Task: estimate the HSE06-D3(BJ)//r2SCAN+rVV10 result for an inhibitor layer of butyl(dimethylamino)dimethylsilane (bound by SiMe2(nBu)(NMe2) + H* → SiC6H15* + C2H7N) on a-SiO2 slab with 4.1 surface OH per nm² (simulation cell cross-section 1.45 nm²) (remark: r2SCAN+rVV10 missed its lab check on layers' densities and losses; one patch of a glass that a learned potential made; the slab has a lower form).
Answer: saturation packing density, limited by available sites or by a loss of over 0.6 eV in energy gain relative to the first molecule 2.1 molecules per nm²